{"compound": "P transport along the Σ11 (113)/[1-10] symmetric tilt grain boundary in face-centred cubic Cu", "method": "DFT (r2SCAN)", "remark": "this method missed its lab check", "Arrhenius activation energy for diffusion along [1-10], including any point-defect formation term [eV]": 1.33, "Arrhenius activation energy for diffusion along [33-2], including any point-defect formation term [eV]": 1.56, "activation energy difference relative to bulk diffusion, along the easiest direction [eV]": -0.18, "minimum Q_gb plus segregation energy, relative to lattice diffusion [eV]": -0.42}
{"compound": "volume diffusion of boron in molybdenum", "method": "DFT-PBEsol", "remark": "the same calculation in r2SCAN missed its lab check", "overall diffusion activation energy (migration plus any defect formation) [eV]": 1.24}
{"compound": "Mn diffusion along the (11-22)[1-100] symmetric tilt grain boundary in hcp Ru", "method": "DFT-PBEsol", "remark": "the same calculation in r2SCAN missed its lab check", "Arrhenius activation energy for diffusion along [1-100], including any point-defect formation term [eV]": 4.34, "Arrhenius activation energy for diffusion along [11-2-3], including any point-defect formation term [eV]": 3.65, "activation energy difference relative to bulk diffusion, along the easiest direction [eV]": -1.61, "minimum Q_gb plus segregation energy, relative to lattice diffusion [eV]": -1.59}
{"compound": "Li transport along the Σ11 (113)/[1-10] symmetric tilt grain boundary in face-centred cubic Rh", "method": "DFT-PBEsol", "remark": "the same calculation in r2SCAN missed its lab check", "Arrhenius activation energy for diffusion along [1-10], including any point-defect formation term [eV]": 2.64, "Arrhenius activation energy for diffusion along [33-2], including any point-defect formation term [eV]": 3.37, "activation energy difference relative to bulk diffusion, along the easiest direction [eV]": -1.14, "minimum Q_gb plus segregation energy, relative to lattice diffusion [eV]": -1.30}
{"compound": "Bi diffusion along the coincidence interface of Rh(111) with Al-terminated α-Al2O3(0001)", "system": "3:1 supercell match, relative rotation 30°, with the strain (-2.2% and -2.2%) applied to Al2O3", "method": "RPBE", "remark": "the same calculation in r2SCAN missed its lab check; an idealized interface; the cell's two interfaces act on each other across the thin layer", "Arrhenius activation energy for diffusion along [-101], including any point-defect formation term [eV]": 2.11, "Arrhenius activation energy for diffusion along [1-21], including any point-defect formation term [eV]": 2.11, "activation energy difference relative to bulk diffusion, along the easiest direction [eV]": -0.83, "minimum Q_gb plus segregation energy, relative to lattice diffusion [eV]": -2.18}
{"compound": "Mg diffusion along the Ru(0001)/Ti-terminated TiN(111) coincidence interface", "system": "16:13 supercell match, relative rotation 13.9°, with the strain (0.3% and 0.3%) applied to TiN", "method": "RPBE", "remark": "the same calculation in r2SCAN missed its lab check; an idealized interface", "Arrhenius activation energy for diffusion along [2-1-10], including any point-defect formation term [eV]": 3.66, "Arrhenius activation energy for diffusion along [01-10], including any point-defect formation term [eV]": 3.66, "activation energy difference relative to bulk diffusion, along the easiest direction [eV]": -0.88, "minimum Q_gb plus segregation energy, relative to lattice diffusion [eV]": -1.18}
{"compound": "Si diffusion along the coincidence interface of Cu(111) with Si-terminated 3C-SiC(111)", "system": "matched at 13:9 surface cells, rotated by 13.9°, SiC strained by -1.4% and -1.4%", "method": "DFT (r2SCAN)", "remark": "this method missed its lab check; an idealized interface", "Arrhenius activation energy for diffusion along [-101], including any point-defect formation term [eV]": 1.99, "Arrhenius activation energy for diffusion along [1-21], including any point-defect formation term [eV]": 1.99}